First-principles data

PBE gives a neutral Li interstitial in hexagonal LiO [P63/mmc] (32-atom cell) a net μ_spin per cell of 1 μB and a maximum local spin moment of 0.347 μB. r2SCAN gives a C_N center (site 7 of 8) in ordered Ge₁.₅Si₁.₅N₄ [Pm] (1 of 16 replaced) a net μ_spin per cell of 0.999 μB and a maximum local spin moment of 0.391 μB. PBE predicts that a neutral N vacancy (site 6 of 6) in GaAl5N6 [Cm] (36-atom cell) has a net μ_spin per cell of 0.999 μB and a maximum local spin moment of 0.178 μB. r2SCAN predicts that a Zr_Ti center in TiWCN [P3m1] (Zr doping level: 25%) (remark: doubtful) has a net μ_spin per cell of 3.833 μB. PBEsol+U gives a N_O center (next to 3 Hf) in ordered Hf₀.₅Ti₀.₅O₂ [Pmma] (N doping level: 12.5%) a net μ_spin per cell of 1 μB and a maximum local spin moment of 0.387 μB. WC gives a Hf_Nb center (site 1 of 2) in ordered Na₀.₅Li₀.₅NbO₃ [R3] (1 of 8 replaced) (remark: doubtful) a net μ_spin per cell of 0.003 μB and a maximum local spin moment of 0.000 μB. r2SCAN gives a Sn_As center in K₂GeAs₂ [C2/c] (1 of 12 replaced) a net μ_spin per cell of 1 μB and a maximum local spin moment of 0.177 μB. SCAN predicts that a v_N× center (site 1 of 8) in GeSi₂N₄ [Pm] (supercell size: 28 atoms) has a net μ_spin per cell of 0.958 μB and a maximum local spin moment of 0.156 μB.